Calculated properties

| crystal | symmetry | system | functional | remark | Mg–S nearest-neighbour bond length for charge -4 [Å] | Mg off-site displacement, q = -4 [Å] |
|---|---|---|---|---|---|---|
| 2H-MoS2 | P63/mmc | Mg on Mo's site | DD-RSH-CAM | this charge state isn't settled | 2.46 | 0.00 |